Calculated properties

PBE0@PBE run on ordered Ge1.5Si1.5N4 in Imm2 finished: theoretical minimum direct energy gap = 4.074 eV